DFT results

an adlayer of CH3 on Mo(110), 1.12 nm² cell | r²SCAN+rVV10//rev-vdW-DF2 (remark: a forced packing, past saturation) | average E_ads at 11.6 adsorbates/nm², negative for exothermic adsorption -1.70 eV
CO on Ru(0001), slab area 1.02 × 10⁻¹⁴ cm² per cell | rev-vdW-DF2 | average E_ads at 1.0 adsorbates/nm², negative for exothermic adsorption -2.03 eV | average E_ads at 3.9 adsorbates/nm², negative for exothermic adsorption -2.01 eV | average E_ads at 5.9 adsorbates/nm², negative for exothermic adsorption -1.98 eV | average E_ads at 7.9 adsorbates/nm², negative for exothermic adsorption -1.94 eV | average E_ads at 9.8 adsorbates/nm², negative for exothermic adsorption -1.91 eV | average E_ads at 11.8 adsorbates/nm², negative for exothermic adsorption -1.88 eV